Formula & Symmetry & Case & Functional & Remark & Net magnetic moment [μB per atom] \\
\hline
CoNi$_{3}$Cu$_{3}$ & Imm2 & - & vdW-DF & - & 0.38 \\
VCo4Ga3 & I4/mmm & (100) surface, 10.0 Å film & r²SCAN & doubtful: the cell isn't fully relaxed & 0.38 \\
CaLaZnIn & - & (110) film, about 8 Å thick, with Eu for the outermost Ca & PBEsol & - & 1.20 \\
HfMn$_{4}$As$_{2}$(100) surface & P4$_{2}$/mnm & 10.4 Å thick film & r²SCAN & - & 1.45 \\
ZrNbNi$_{2}$Ge$_{4}$ & P4mm & - & optB88-vdW & - & 0.01 \\
Fe$_{3}$CoPtNi & Amm2 & - & r²SCAN & - & 1.89 \\
MnTe$_{4}$ & P4/mcc & - & HSE06 & not the ground state & 0.68 \\
Ta2MoMn & P4/mmm & (110) surface, 6.6 Å film & HSEsol & - & 0.62 \\